First-principles data

Within B3LYP-D4/C-PCM with no outer waters, aqueous [Fe(NO2)(H2O)5]²⁺ (pentagonal bipyramidal, sextet, ligand bound by 2 O; ligand, in any protonation state: nitrite) is found to have a distance from Fe to the nearest O donor atom of the ligand of 2.218 Å, a longest bond length from Fe to the ligand's O of 2.232 Å, a shortest Fe–O(water) distance of 2.033 Å and a longest Fe–OH2 bond length of 2.156 Å.